DFT results

At the QSGW with the vertex level, AgBa₂AsSe [P6₃/mmc, #194] shows a band gap by QSGW with the vertex of 1.43 eV and a least direct gap by QSGW with the vertex of 1.44 eV. According to r²SCAN, LuCuO2 [P63/mmc] has an electronic permittivity by r2SCAN of 4.80. According to r²SCAN, SnY₃Se₂ [P-3m1, #164] has a volume of 26.2 Å³/atom. At the r²SCAN level, a Ga₃Pt₆Er(0001) slab [R-3c, #167] shows a work function of 4.90 eV.